First-principles data

| formula | symmetry | system | method | remark | calculated band gap [eV] |
|---|---|---|---|---|---|
| LiSbO₂ | #99 | under uniaxial strain of +1.6% in the [110] direction | rev-vdW-DF2 | - | 1.3 |
| ThCr2Si2-type Rh₂BaAs₂ | #139 | - | PBEsol | - | 0.0 |
| AlScN₂ | #156 | - | HSEsol | - | 4.3 |
| Pt8Ge3Si5 | Pm | -0.5% biaxial strain in the (001) plane | PBEsol | - | 0.0 |
| Ga₂InScS₆ | #164 | - | PBE | - | 0.3 |
| B2 ZnMn | - | +0.8% (001) biaxial strain | r2SCAN | - | 0.0 |
| LaSrAgTeO₆ | #216 | - | r2SCAN | - | 0.7 |
| Sn₃ZnO₄ | #99 | - | HSE06@PBE | - | 1.7 |
| Na4AsBr | I4/mmm | -3% biaxial strain in the (001) plane, other dimensions held | vdW-DF-C09 | - | 0.0 |
| Rb₅PI₂ | #123 | - | PBE+D3 | - | 0.6 |
| CdZn2O3 | Imm2 | +1.5% biaxial strain in the (100) plane | PBE+D4 | doubtful: the gap is so narrow that the bands may be crossed or inverted | 0.1 |
| Pt2RuNiSi4 | Pm | at 12 GPa | AM05 | - | 0.0 |